First-principles data

C-type Sc₂O₃, diffusion of the Fe(Sc)-v(Sc) complex, path: the lowest for long-range travel, charge -3; r²SCAN (remark: a rival form or path lies close; the supercell may bias an open shell's anisotropy; not checked against measurements); dE_m/dε for in-plane biaxial strain, (001) plane (ε > 0 in tension, min. over orientations): -39 meV/%; strain derivative of the migration barrier for biaxial strain in the (001) plane (tensile positive), maximum over orientations: 128 meV/%; smallest signed change in migration barrier per unit tensile strain over all orientations, uniaxial stress along [110]: -60 meV/%; (∂Em/∂ε)_max over orientations, uniaxial stress along [110], tension positive: 94 meV/%
reaction Ru(C6H6)(chd)* → Ru(chd)* + C6H6* on Ru(10-15) precovered with 5.9 NH per nm², 1.69 nm² cell, chd: 1,3-cyclohexadiene; harmonic transition-state theory on rev-vdW-DF2 (remark: this method missed its lab check on clean surfaces' barriers; the layer rearranges into a higher form than its reference, and a lower one may exist; the search may have missed a lower arrangement of the layer; may be too fast, as any rise to the separated fragments isn't counted); decadic logarithm of the forward rate coefficient in s⁻¹ at 200 °C: 8.2; decadic logarithm of the forward rate coefficient in s⁻¹ at 300 °C: 9.1; decadic logarithm of the forward rate coefficient in s⁻¹ at 400 °C: 9.8; log10 of the reactive sticking coefficient at 300 °C, neglecting site blocking by the layer: 0.0
fluorinated monoclinic HfO2(-111), with 18.3 F per nm², ligand transfer F* + AlCl2(CH3) → Cl* + AlFCl(CH3), which hands Cl to a top Hf atom (originally bonded to 5 F and 3 O), 1.31 nm² cell; r²SCAN+rVV10 (remark: this method missed its lab check on barriers; a higher saddle may lie on the way; a lower path may exist; other bonds change too; the barrier may be largely the molecule's release from another site; the starting site has a lower form; the surface is metastable, as it has a lower form); intrinsic activation energy (relative to the adsorbed reactant): 1.49 eV; relative energy of the transition state, with the separated reactants as zero: 0.07 eV; activation energy of the reverse reaction, measured from an intermediate: 0.18 eV
cleavage of fluorine from surface-bound SiF₂I, with SiFI and F both staying adsorbed, on Mo₅Si₃(110) terminated by silicon; rev-vdW-DF2; stretched Si-F bond length in the TS geometry (bond breaking): 2.00 Å; magnitude of the imaginary vibrational wavenumber at the saddle point, slab kept rigid: 64 cm⁻¹; net Bader charge of the adsorbate at the transition state: -0.67 e; ΔE_ZPE‡ for the forward reaction: -0.03 eV